Computed values

Compound & Symmetry & Method & Vibrational free energy (50 K) [meV/atom] & Vibrational free energy (100 K) [meV/atom] & Vibrational free energy (200 K) [meV/atom] & Vibrational free energy (298 K) [meV/atom] & Vibrational free energy (600 K) [meV/atom] & Vibrational free energy (1000 K) [meV/atom] \\
\hline
Pd3S & Cmcm & r2SCAN meta-GGA & 30 & 26 & 5 & -27 & -167 & -411 \\
elpasolite F$_6$GaNaRb$_2$ & - & r2SCAN meta-GGA & 42 & 39 & 24 & -1 & -119 & -333 \\
glaserite-type Cs$_3$Mo$_2$NaO$_8$ & - & r2SCAN meta-GGA & 53 & 48 & 27 & -2 & -130 & -355 \\
fcc Cu & - & r2SCAN meta-GGA & 32 & 29 & 12 & -16 & -144 & -374 \\
hexagonal MnNa$_6$S$_4$ & P6$_3$mc & r2SCAN meta-GGA & 32 & 28 & 10 & -19 & -151 & -384 \\
Ag4TeS5 & I4/m & r2SCAN meta-GGA & 24 & 18 & -7 & -43 & -197 & -461 \\
cubic GaSi$_{23}$ & Pm$\bar{3}$n & r2SCAN meta-GGA & 57 & 54 & 43 & 25 & -72 & -256 \\
arsenopyrite-type RhSb$_2$ & - & r2SCAN meta-GGA & 28 & 24 & 5 & -26 & -164 & -406 \\